DFT results

According to r2SCAN meta-GGA, Mn hopping between interstitial positions in rhombohedral lanthanum aluminate (path: the lowest for long-range travel along one line, charge 0) (remark: rough, as the host's stress is far from linear; a rival form or path lies close; the supercell may bias an open shell's anisotropy; not checked against measurements) has a rate of change of the diffusion barrier with equibiaxial tensile strain in the (001) plane of -227 meV/%, a lowest (signed) strain coefficient of the migration energy among orientations, under uniaxial tension along [100] of -246 meV/% and a highest change in migration barrier per unit tensile strain over all orientations, uniaxial stress along [100] of 46 meV/%.